First-principles data

1. SnCuLa₃Se₇ [#173]: GGA-PBEsol enthalpy of formation -1.42 eV atom⁻¹
2. RuZrSi [#189], +2.4% shear strain between [1-100] and [0001]: LDA near-Fermi-level density of states (DOS, window half-width ≈ 0.2 eV) 0.472 states/eV per atom
3. CB₄Cl₆O [#160]: B1WC theoretical energy gap 5.38 eV
4. VTe₂ (vanadium ditelluride) [#187], no spin: rev-vdW-DF2 near-Fermi-level density of states (DOS, window half-width ≈ 0.2 eV) 1.185 states/eV per atom, energy relative to the solution obtained from ferromagnetic initial spins 56.42 meV per V atom
5. ZrSeTe [#12], +1.6% uniaxial strain along [010], other dimensions held: r2SCAN+D3(BJ) strain energy per atom 1.934 meV/atom, uniaxial tensile stress (negative in compression) 1.421 GPa
6. Al₄Rh₅Ti₃ [#25]: LDA near-Fermi-level density of states (DOS, window half-width ≈ 0.4 eV) 0.607 states/eV per atom
7. PtCo₂ [#164]: GGA-PBEsol density 14.10 g cm⁻³, average nearest-neighbour interatomic distance 2.470 Å, cell length a 2.614 Å, unit cell dimension c 6.227 Å, average of the 12 shortest interatomic distances from the Co site 2.570 Å
8. In₂B₂P₃As [#156]: PET-OMat-S (machine-learned potential) (remark: doubtful: it includes the strain energy of another functional's geometry) enthalpy of formation 0.09 eV atom⁻¹
9. InAg₂O₄ [#88]: r²SCAN density 7.791 g cm⁻³, average nearest-neighbour interatomic distance 2.087 Å, cell length a 5.784 Å, unit cell dimension c 10.05 Å, average of the 4 shortest interatomic distances from the Ag site 2.070 Å
10. CuLuCaS₃ [#63]: RS-DDH theoretical energy gap 2.29 eV
11. TiRh₂Ge [#225]: PBEsol+SOC enthalpy of formation -0.69 eV atom⁻¹
12. CdSb₂ [#98]: GGA-PBEsol enthalpy of formation 0.03 eV atom⁻¹